Simulation summary

Calculations on a regular Si-Si bond with added OH near the interface of SiO2 on Si0.75Ge0.25(001) strained to Si (1.6 Å into the Si0.75Ge0.25 from interface 1) with HISS (remark: one site in one model; a metastable level in HSE06; a lower structure may be missing; its depth differs with its charge; the same calculation in HSE06 missed its lab check) yield a Fermi level position above the Si0.75Ge0.25 VBM where the stable charge state changes between 0 and -1 of 0.81 eV.
With DFT-HSE06, we obtain for V_Si near the interface of HfO2-capped SiO2 on Si0.75Ge0.25(001) strained to Si (7.3 Å into the Si0.75Ge0.25 from interface 4, the lower (001) face of Si0.75Ge0.25 against SiO2, at a site bonded to 1 Ge + 3 Si) (remark: one site in one model; a nearby site is lower; a lower state of another sort isn't counted; includes a wider rearrangement of the stack; not converged with the cell's size; this method missed its lab check) a Fermi level position above the Si0.75Ge0.25 VBM where the stable charge state changes between -1 and -2 of 0.54 eV, an E_CBM(Si0.75Ge0.25) − ε(-1/-2) of 0.37 eV, a -1/-2 trap level above the valence band edge of amorphous HfO2 of 4.02 eV, a (-1/-2) charge transition level below the CBM of amorphous HfO2 of 1.54 eV, a -1/-2 trap level above the valence band edge of amorphous SiO2 of 4.59 eV and a (-1/-2) charge transition level below the CBM of amorphous SiO2 of 2.89 eV.
Calculations on a Si vacancy with added H near the interface of pseudomorphic Si0.75Ge0.25 on Si(001) (3.4 Å into the Si0.75Ge0.25 from interface 1) with DFT-HSE06 (remark: one site in one model; one charge is only metastable; this method missed its lab check) yield a Fermi level position above the Si0.75Ge0.25 VBM where the stable charge state changes between +1 and 0 of -0.05 eV and a Fermi level position above the Si0.75Ge0.25 VBM where the stable charge state changes between -1 and -2 of 1.23 eV.